First-principles data

Task: estimate the r2SCAN result for an O atom (bonded to 3 In and 1 Zn; 3.60 Å from the defect) at interstitial H (charge +1; as a hydroxyl; nearest metals In at 2.6 Å, In at 2.7 Å, Zn at 2.9 Å, In at 2.9 Å and In at 3.1 Å) in amorphous phase of In-Ga-Zn-O with 3:1:1 cation stoichiometry (remark: such values missed their lab check; a learned potential made the glass; the sign means little, as η is near 1).
Answer: ¹⁷O quadrupole coupling C_Q (eQV_zz/h) -0.99 MHz and electric-field-gradient (EFG) asymmetry η 0.97

Q: What does LAK on r²SCAN geometries give for an O atom (bonded to 1 In, 2 Ga and 1 Zn; 3.25 Å from the defect) at an O vacancy holding one H (charge +1; as H on metal; the missing O was bonded to 2 In and 1 Zn; nearest metals In at 2.1 Å, In at 2.1 Å, Zn at 2.3 Å, Ga at 2.9 Å and Zn at 3.1 Å) in InGaZnO$_{4}$ in the amorphous state (remark: such values missed their lab check; a learned potential made the glass; the structure isn't a minimum in HSE06)?
A: The ¹⁷O quadrupole coupling C_Q (eQV_zz/h) is -2.43 MHz.

Q: What does HSE06 on r²SCAN geometries give for an O atom (bonded to 2 In and 2 Zn; 2.82 Å from the defect) at an O vacancy holding one H (charge +1; as H on metal; the missing O was bonded to 3 In; nearest metals In at 2.1 Å, In at 2.3 Å, In at 2.6 Å, In at 2.9 Å and In at 3.3 Å) in amorphous phase of In-Ga-Zn-O with 5:1:6 cation stoichiometry (remark: such values missed their lab check; a learned potential made the glass)?
A: The ¹⁷O quadrupole coupling C_Q (eQV_zz/h) is -1.98 MHz.

Q: What does r²SCAN with semicore states give for an O atom (bonded to 2 In and 1 Ga at 1.87 to 2.32 Å) in amorphous phase of In-Ga-Zn-O with 4:2:3 cation stoichiometry (defect-free, melt-quenched sample 1) (remark: such values missed their lab check; a learned potential made the glass)?
A: The ¹⁷O quadrupole coupling C_Q (eQV_zz/h) is 5.06 MHz.

Task: estimate the r2SCAN result for an O atom (bonded to 1 In and 2 Ga; to 2 In and 2 Ga without the defect; 1.99 Å from the defect) at an O vacancy holding one H (charge +1; as H on metal; the missing O was bonded to 1 In and 2 Ga; nearest metals Ga at 2.1 Å, Ga at 2.4 Å, In at 2.7 Å, Zn at 3.2 Å and Zn at 3.2 Å) in amorphous phase of In-Ga-Zn-O with 2:1:2 cation stoichiometry (remark: such values missed their lab check; a learned potential made the glass).
Answer: ¹⁷O quadrupole coupling C_Q (eQV_zz/h) 3.91 MHz and electric-field-gradient (EFG) asymmetry η 0.68

Q: What does r2SCAN give for an O atom (bonded to 4 In; 2.69 Å from the defect) at an O vacancy (charge +2; the missing O was bonded to 3 In; nearest metals In at 2.1 Å, In at 2.6 Å, In at 3.4 Å, In at 3.5 Å and In at 3.5 Å) in amorphous In-Zn-O with In:Zn = 2:1 (remark: such values missed their lab check; a learned potential made the glass)?
A: The ¹⁷O quadrupole coupling C_Q (eQV_zz/h) is -3.88 MHz and the electric-field-gradient (EFG) asymmetry η is 0.71.

Task: estimate the LAK on r²SCAN geometries result for an O atom (bonded to 2 Ga and 1 Zn at 1.80 to 1.96 Å) in amorphous phase of In-Ga-Zn-O with 1:3:2 cation stoichiometry (defect-free, melt-quenched sample 5) (remark: such values missed their lab check; a learned potential made the glass).
Answer: ¹⁷O quadrupole coupling C_Q (eQV_zz/h) 5.06 MHz

Task: estimate the HSE06 on r²SCAN geometries result for an O atom (neighbours Ga at 1.84 Å (which has 4 O), Ga at 1.89 Å (4 O), In at 2.23 Å (5 O); 2.31 Å from the defect) at interstitial H (charge -1; as H on metal; nearest metals Ga at 1.6 Å, In at 1.8 Å, Ga at 3.3 Å, In at 3.3 Å and In at 3.5 Å) in amorphous In-Ga-O with In:Ga = 1:1 (remark: such values missed their lab check; a learned potential made the glass; usually not the lowest form at this charge; includes a lasting rearrangement of the glass).
Answer: ¹⁷O quadrupole coupling C_Q (eQV_zz/h) 5.44 MHz and electric-field-gradient (EFG) asymmetry η 0.30

Q: What does HSE06 on r²SCAN geometries give for an O atom (bonded to 2 Ga and 2 Zn; 2.61 Å from the defect) at interstitial H (charge -1; as H on metal; nearest metals Zn at 1.6 Å, Zn at 1.9 Å, Zn at 2.6 Å, Ga at 2.8 Å and Zn at 3.2 Å) in amorphous phase of In-Ga-Zn-O with 1:1:2 cation stoichiometry (remark: such values missed their lab check; a learned potential made the glass; usually not the lowest form at this charge)?
A: The ¹⁷O quadrupole coupling C_Q (eQV_zz/h) is 2.94 MHz.

Task: estimate the r2SCAN result for an O atom (bonded to 4 Zn; 3.94 Å from the defect) at interstitial H (charge -1; as H on metal; nearest metals Zn at 1.7 Å, Zn at 1.8 Å, Zn at 2.6 Å, Zn at 3.3 Å and Zn at 3.3 Å) in amorphous Ga-Zn oxide (Ga:Zn = 1:5) (remark: such values missed their lab check; a learned potential made the glass; usually not the lowest form at this charge).
Answer: ¹⁷O quadrupole coupling C_Q (eQV_zz/h) 2.64 MHz and electric-field-gradient (EFG) asymmetry η 0.17

Q: What does HSE06 on r²SCAN geometries give for an O atom (bonded to 1 In and 2 Ga; 3.89 Å from the defect) at interstitial H (charge -1; as H on metal; nearest metals Zn at 1.8 Å, In at 1.9 Å, Zn at 2.8 Å, Ga at 3.0 Å and Zn at 3.2 Å) in amorphous phase of In-Ga-Zn-O with 1:2:1 cation stoichiometry (remark: such values missed their lab check; a learned potential made the glass; usually not the lowest form at this charge; includes a lasting rearrangement of the glass)?
A: The ¹⁷O quadrupole coupling C_Q (eQV_zz/h) is 5.70 MHz.

Q: What does r2SCAN give for an O atom (bonded to 4 In; 2.95 Å from the defect) at an O vacancy (charge +2; the missing O was bonded to 4 In; nearest metals In at 2.0 Å, In at 2.4 Å, In at 2.5 Å, In at 2.7 Å and In at 3.2 Å) in amorphous In2O3 (remark: such values missed their lab check; a learned potential made the glass; includes a lasting rearrangement of the glass)?
A: The ¹⁷O quadrupole coupling C_Q (eQV_zz/h) is -1.96 MHz and the electric-field-gradient (EFG) asymmetry η is 0.46.

Task: estimate the r2SCAN result for an O atom (bonded to 3 In and 1 Zn; 3.87 Å from the defect) at an O vacancy holding two H (charge +2; as one H on metal and a hydroxyl; the missing O was bonded to 1 In, 1 Ga and 2 Zn; nearest metals In at 1.8 Å, Zn at 2.0 Å, Zn at 2.2 Å, Ga at 2.4 Å and Zn at 3.6 Å) in amorphous In-Ga-Zn oxide (In:Ga:Zn = 2:1:1) (remark: such values missed their lab check; a learned potential made the glass).
Answer: ¹⁷O quadrupole coupling C_Q (eQV_zz/h) -3.28 MHz and electric-field-gradient (EFG) asymmetry η 0.54

Q: What does r2SCAN give for an O atom (bonded to 3 In and 1 Zn at 2.11 to 2.26 Å) in amorphous phase of In-Ga-Zn-O with 10:1:1 cation stoichiometry (defect-free, melt-quenched sample 3) (remark: such values missed their lab check; a learned potential made the glass; the sign means little, as η is near 1)?
A: The ¹⁷O quadrupole coupling C_Q (eQV_zz/h) is -2.72 MHz and the electric-field-gradient (EFG) asymmetry η is 1.

Task: estimate the r2SCAN result for an O atom (bonded to 3 Ga at 1.84 to 2.02 Å) in amorphous Ga-Zn-O with Ga:Zn = 5:1 (defect-free, melt-quenched sample 1) (remark: such values missed their lab check; a learned potential made the glass).
Answer: ¹⁷O quadrupole coupling C_Q (eQV_zz/h) -5.33 MHz and electric-field-gradient (EFG) asymmetry η 0.83

Task: estimate the LAK on r²SCAN geometries result for an O atom (bonded to 4 In; 3.55 Å from the defect) at interstitial H (charge +1; as a hydroxyl; nearest metals In at 2.6 Å, In at 2.7 Å, In at 2.8 Å, Ga at 2.9 Å and In at 3.5 Å) in amorphous In-Ga-O with In:Ga = 3:1 (remark: such values missed their lab check; a learned potential made the glass).
Answer: ¹⁷O quadrupole coupling C_Q (eQV_zz/h) 1.90 MHz